Computed values

DFT-r2SCAN run on amorphous Ga-Zn-O with Ga:Zn = 5:1, Ga atom (bonded to 5 O; 3.54 Å from the defect) at an O vacancy (charge +2; the missing O was bonded to 3 Ga; nearest metals Ga at 1.9 Å, Ga at 2.2 Å, Ga at 2.3 Å, Ga at 3.0 Å and Ga at 3.5 Å) (remark: not checked against measurements; a learned potential made the glass; without the cell's charged background, about 0.2 eV higher per unit of positive charge; with the core hole its sign may differ) finished: initial-state chemical shift of the Ga 1s binding energy from its mean in the defect-free film = 0.03 eV, initial-state Ga 1s core-level binding energy shift relative to the same atom in the defect-free structure = 0.09 eV
DFT-r2SCAN run on amorphous Ga-Zn-O with Ga:Zn = 2:1, Ga atom (bonded to 4 O; 3.49 Å from the defect) at interstitial H (charge -1; as H on metal; nearest metals Ga at 1.6 Å, Ga at 2.0 Å, Ga at 2.5 Å, Ga at 3.1 Å and Zn at 3.4 Å) (remark: not checked against measurements; a learned potential made the glass; usually not the lowest form at this charge; without the cell's charged background, about 0.2 eV higher per unit of positive charge; with the core hole its sign may differ) finished: initial-state chemical shift of the Ga 1s binding energy from its mean in the defect-free film = 0.13 eV, initial-state Ga 1s core-level binding energy shift relative to the same atom in the defect-free structure = 0.01 eV
DFT-r2SCAN run on glassy Ga2O3, Ga atom (bonded to 6 O; 3.18 Å from the defect) at an O vacancy holding one H (charge -1; as H on metal; the missing O was bonded to 3 Ga; nearest metals Ga at 1.7 Å, Ga at 1.7 Å, Ga at 2.0 Å, Ga at 3.3 Å and Ga at 3.3 Å) (remark: not checked against measurements; a learned potential made the glass; metals trap two of the electrons; without the cell's charged background, about 0.2 eV higher per unit of positive charge; with the core hole its sign may differ) finished: initial-state chemical shift of the Ga 1s binding energy from its mean in the defect-free film = -0.62 eV, initial-state Ga 1s core-level binding energy shift relative to the same atom in the defect-free structure = -0.01 eV
DFT-r2SCAN run on amorphous In-Ga-O with In:Ga = 1:2, Ga atom (with a share of the trapped electrons; neighbours O at 1.92, 1.94, 2.04 and 2.21 Å; nearest metal Ga at 2.64 Å; 1.66 Å from the defect) at an O vacancy (charge 0; the missing O was bonded to 1 In and 3 Ga; nearest metals Ga at 1.6 Å, Ga at 1.7 Å, Ga at 2.3 Å, In at 2.7 Å and Ga at 3.2 Å) (remark: not checked against measurements; a learned potential made the glass; with the core hole its sign may differ) finished: initial-state chemical shift of the Ga 1s binding energy from its mean in the defect-free film = 0.18 eV, initial-state Ga 1s core-level binding energy shift relative to the same atom in the defect-free structure = -0.10 eV
DFT-r2SCAN run on amorphous In-Ga-O with In:Ga = 1:5, Ga atom (bonded to 4 O; to 5 O without the defect; 1.67 Å from the defect) at an O vacancy (charge +2; the missing O was bonded to 2 In and 2 Ga; nearest metals Ga at 1.7 Å, Ga at 2.2 Å, In at 2.5 Å, In at 2.9 Å and Ga at 3.1 Å) (remark: not checked against measurements; a learned potential made the glass; includes a lasting rearrangement of the glass; without the cell's charged background, about 0.2 eV higher per unit of positive charge; with the core hole its sign may differ) finished: initial-state chemical shift of the Ga 1s binding energy from its mean in the defect-free film = 0.42 eV, initial-state Ga 1s core-level binding energy shift relative to the same atom in the defect-free structure = 0.25 eV